FeCo3(11-20) surface [No. 187], 4.9 Å film by DFT-PBEsol (remark: doubtful: the cells may differ in a second way, such as a distortion that only some of them made, so their differences needn't come from the stated change) => mean nearest-neighbour distance 2.358 angstrom, distance between the top and bottom atomic planes of the slab 3.746 angstrom, closest atom–atom distance 2.340 angstrom
ZnTiSb2 [No. 160], ultrathin sheet, 3 layers by PBE+D3(BJ) => mean nearest-neighbour distance 2.650 angstrom, thickness between the outermost atoms 16.98 angstrom, mean interlayer distance 6.603 angstrom
ordered W0.2Mo0.8(010) surface [No. 69], 4.4 Å film by DFT-PBEsol => mean nearest-neighbour distance 2.551 angstrom, distance between the top and bottom atomic planes of the slab 2.099 angstrom, closest atom–atom distance 2.500 angstrom
Na3Cl2Br(110) surface [No. 139], 11.4 Å film by DFT (r2SCAN) => mean nearest-neighbour distance 2.788 angstrom, distance between the top and bottom atomic planes of the slab 9.022 angstrom, closest atom–atom distance 2.743 angstrom
BAs (boron arsenide) [No. 194], ultrathin sheet, 4 layers by rev-vdW-DF2 => mean nearest-neighbour distance 1.958 angstrom, mean interlayer distance 3.736 angstrom
PdSe2 (palladium diselenide) [No. 205], (100) surface, 12.4 Å film by DFT-PBE => mean nearest-neighbour distance 2.480 angstrom, distance between the top and bottom atomic planes of the slab 11.06 angstrom, closest atom–atom distance 2.409 angstrom
IrNi3(11-20) surface [No. 166], 7.8 Å film by DFT-PBE => mean nearest-neighbour distance 2.437 angstrom, distance between the top and bottom atomic planes of the slab 6.504 angstrom, closest atom–atom distance 2.371 angstrom
GaBAs2(11-20) surface [No. 160], 5.5 Å film by DFT-PBEsol => mean nearest-neighbour distance 2.154 angstrom, distance between the top and bottom atomic planes of the slab 4.490 angstrom, closest atom–atom distance 2.044 angstrom
ZrMn2 Laves phase(10-10) surface, 8.4 Å film by DFT-PBEsol => mean nearest-neighbour distance 2.546 angstrom, distance between the top and bottom atomic planes of the slab 7.256 angstrom, closest atom–atom distance 2.381 angstrom
ordered Ga0.5Al0.5N(010) surface [No. 8], 6.3 Å film by DFT-PBE => mean nearest-neighbour distance 1.854 angstrom, distance between the top and bottom atomic planes of the slab 4.844 angstrom, closest atom–atom distance 1.797 angstrom
delafossite LaCuO2(10-10) surface, 7.8 Å film by DFT-PBE => mean nearest-neighbour distance 1.909 angstrom, distance between the top and bottom atomic planes of the slab 6.574 angstrom, closest atom–atom distance 1.741 angstrom
wurtzite ZnO [P63mc], (10-10) surface, 14.0 Å film by DFT-PBEsol => mean nearest-neighbour distance 1.926 angstrom, distance between the top and bottom atomic planes of the slab 12.12 angstrom, closest atom–atom distance 1.841 angstrom
beta-Si3N4 [P63/m], (0001) surface, 5.9 Å film by DFT-PBE => mean nearest-neighbour distance 1.676 angstrom, distance between the top and bottom atomic planes of the slab 4.876 angstrom, closest atom–atom distance 1.623 angstrom
C (carbon) [No. 166], ultrathin sheet, 1 layer by r2SCAN+rVV10 => mean nearest-neighbour distance 1.419 angstrom, thickness between the outermost atoms 0.000 angstrom, lattice constant a 2.457 angstrom
NiAu(001) surface [No. 12], 17.1 Å film by DFT-PBEsol => mean nearest-neighbour distance 2.526 angstrom, distance between the top and bottom atomic planes of the slab 15.63 angstrom, closest atom–atom distance 2.425 angstrom
Zr2Au(100) surface [No. 139], 5.0 Å film by DFT-PBE => mean nearest-neighbour distance 2.899 angstrom, distance between the top and bottom atomic planes of the slab 3.331 angstrom, closest atom–atom distance 2.882 angstrom
ordered Hf0.5Ti0.5O2(100) surface [No. 31], 5.9 Å film by DFT-PBE => mean nearest-neighbour distance 1.844 angstrom, distance between the top and bottom atomic planes of the slab 5.169 angstrom, closest atom–atom distance 1.810 angstrom
perovskite barium zirconium sulfide(001) surface [No. 62], 3.5 Å film by DFT-PBE => mean nearest-neighbour distance 2.580 angstrom, distance between the top and bottom atomic planes of the slab 2.188 angstrom, closest atom–atom distance 2.421 angstrom
ZrTiO4 [C2/m], (100) surface, 15.4 Å film by DFT-PBE => mean nearest-neighbour distance 1.981 angstrom, distance between the top and bottom atomic planes of the slab 14.24 angstrom, closest atom–atom distance 1.918 angstrom
Li3AuS2(010) surface [No. 72], 11.2 Å film by DFT-PBEsol => mean nearest-neighbour distance 2.382 angstrom, distance between the top and bottom atomic planes of the slab 9.938 angstrom, closest atom–atom distance 2.324 angstrom
GaHg(001) surface [No. 198], 11.4 Å film by DFT-PBE => mean nearest-neighbour distance 2.772 angstrom, distance between the top and bottom atomic planes of the slab 9.525 angstrom, closest atom–atom distance 2.629 angstrom
ScAlO3 (scandium aluminate) [No. 160], (11-20) surface, 6.4 Å film by DFT-PBEsol => mean nearest-neighbour distance 1.867 angstrom, distance between the top and bottom atomic planes of the slab 5.018 angstrom, closest atom–atom distance 1.776 angstrom
YSc2In2N5(010) surface [No. 71], 4.7 Å film by DFT-PBEsol => mean nearest-neighbour distance 2.229 angstrom, distance between the top and bottom atomic planes of the slab 2.651 angstrom, closest atom–atom distance 2.130 angstrom
Hf2TaC3(001) surface [No. 139], 6.9 Å film by DFT-PBE => mean nearest-neighbour distance 2.232 angstrom, distance between the top and bottom atomic planes of the slab 4.545 angstrom, closest atom–atom distance 2.191 angstrom